Simulation summary

[binary-encounter-Bethe (BEB) theory on Hartree-Fock orbitals with an ωB97M-V threshold] gaseous SiH(OH)2, name: hydridodihydroxosilicon (remark: this method missed its lab check): σ_max (total electron-impact ionization) = 6.71 Å²
[binary-encounter-Bethe (BEB) theory on G0W0 levels//ωB97X-D3(BJ)] gaseous GeH3Et, name: ethylgermane (remark: this method missed its lab check): σ_max (total electron-impact ionization) = 10.9 Å²
[binary-encounter-Bethe (BEB) theory on Hartree-Fock orbitals with an ωB97M-V threshold] gaseous VPhCl3, name: trichloro(phenyl)vanadium (remark: not checked against measurements): σ_max (total electron-impact ionization) = 23.5 Å², electron kinetic energy at the ionisation cross-section peak (E_peak) = 76 eV
[binary-encounter-Bethe (BEB) theory on G0W0 levels//ωB97X-D3(BJ)] gaseous Mo(CO)5(N2), name: pentacarbonyl(dinitrogen)molybdenum (remark: not checked against measurements): σ_max (total electron-impact ionization) = 23.9 Å², electron kinetic energy at the ionisation cross-section peak (E_peak) = 87 eV
[binary-encounter-Bethe (BEB) theory on G0W0 levels//ωB97X-D3(BJ)] gaseous GeH2, name: germylene (remark: this method missed its lab check): σ_max (total electron-impact ionization) = 5.17 Å²
[binary-encounter-Bethe (BEB) theory on G0W0 levels//ωB97X-D3(BJ)] gaseous Cu(hfac)2, name: bis(hexafluoroacetylacetonato)copper (remark: not checked against measurements): σ_max (total electron-impact ionization) = 38.2 Å², electron kinetic energy at the ionisation cross-section peak (E_peak) = 111 eV
[binary-encounter-Bethe (BEB) theory on G0W0 levels//ωB97X-D3(BJ)] gaseous V(NMe2), name: (dimethylamido)vanadium (remark: not checked against measurements): σ_max (total electron-impact ionization) = 14.4 Å², electron kinetic energy at the ionisation cross-section peak (E_peak) = 70 eV
[binary-encounter-Bethe (BEB) theory on G0W0 levels//ωB97X-D3(BJ)] gaseous Mg(OH)(OtBu), name: (tert-butoxo)(hydroxo)magnesium (remark: this method missed its lab check): σ_max (total electron-impact ionization) = 18.5 Å²